DFT results

O6 Pb2 Te1 Zn1 in R-3 was studied in r²SCAN, where its formation energy equals -1.3 eV per atom.
Within r²SCAN+rVV10, KCu3S2 in P-3m1 is found to have a formation energy of -0.6 eV per atom.
Cu1 F1 Fe1 H2 O3 in P2$_1$ was studied in r²SCAN+rVV10, where its formation energy equals -1.4 eV per atom.
Within r²SCAN+rVV10, Al3 O6 Rh1 in R3 is found to have a formation energy of -2.7 eV per atom.
Within r²SCAN, Au2 Ca3 In1 in P4/mmm is found to have a formation energy of -0.7 eV per atom.
Ag1 F1 Hg4 O4 in C2/c was studied in r²SCAN+rVV10, where its formation energy equals -0.5 eV per atom.
iron oxyfluoride (FeOF) in Pbca was studied in r²SCAN+U, where its formation energy equals -2.1 eV per atom.
Cs1 H5 La1 Rh1 in P4/nmm was studied in r²SCAN, where its formation energy equals -0.5 eV per atom.
SrP in P-62m was studied in PBE, where its formation energy equals -1.1 eV per atom.
Within r²SCAN, Cu1 Mn1 S2 in I-42d is found to have a formation energy of -0.7 eV per atom.
Within r²SCAN, Mn4O3 in I222 is found to have a formation energy of -1.6 eV per atom.
Within r²SCAN, As2 K3 Nb1 in Ibam is found to have a formation energy of -0.5 eV per atom.
Al1 Cu2 La2 in P4/mbm was studied in r²SCAN, where its formation energy equals -0.3 eV per atom.
Ca1 Fe2 S4 in Cccm was studied in r²SCAN, where its formation energy equals -1.1 eV per atom.
Li3 Mn1 Nb1 O5 in P-1 was studied in r²SCAN+U, where its formation energy equals -2.5 eV per atom.
TiNiSi-type MnCoGe was studied in PBE, where its formation energy equals -0.2 eV per atom.
Within PBE, thallium arsenic selenide (Tl$_3$AsSe$_3$) in R3m (nonmagnetic calculation) is found to have a formation energy of -0.3 eV per atom.
Mn4 Pt3 Sb4 in P-43m was studied in PBE, where its formation energy equals -0.2 eV per atom.
ordered Rb$_{0.5}$K$_{0.5}$NbO$_3$ in Cm was studied in r²SCANh, where its formation energy equals -2.7 eV per atom.
F6 Fe1 Ni1 in P2$_1$/c was studied in r²SCAN, where its formation energy equals -2.3 eV per atom.
Within r²SCAN, Cd1 Cs1 Ga1 S3 in P222$_1$ is found to have a formation energy of -0.9 eV per atom.
Within r²SCAN+U, F3 Li1 Mn1 in R3m is found to have a formation energy of -3.0 eV per atom.
Within r²SCAN+rVV10, Cs2MgNiH6 in I4/mmm is found to have a formation energy of -0.1 eV per atom.
KNa2CrF6 in P4mm was studied in r²SCAN+U, where its formation energy equals -2.9 eV per atom.
Co1 F4 K1 in Cmcm was studied in r²SCAN+U, where its formation energy equals -2.5 eV per atom.
Within r²SCAN, LaBe2H7 in P1 is found to have a formation energy of -0.3 eV per atom.
Al2 Fe2 Mo2 O13 in P312 was studied in r²SCAN, where its formation energy equals -2.1 eV per atom.
B2 Pb1 Zr2 in P-6m2 was studied in r²SCAN, where its formation energy equals -0.8 eV per atom.
Within r²SCAN+U, Sr2FeOsO6 in I4/m is found to have a formation energy of -2.3 eV per atom.
Ca2 Cd1 O6 Te1 in P2$_1$/c was studied in r²SCANh, where its formation energy equals -2.2 eV per atom.
Au2 Bi3 Pd1 in P6$_3$/mcm was studied in r²SCAN, where its formation energy equals -0.1 eV per atom.
In1 Ir2 Sr2 in C2/c was studied in r²SCAN, where its formation energy equals -0.4 eV per atom.